Calculations on RbPuRuO6 in Imma with DFT (r2SCAN) yield a net magnetization of 0.16 T.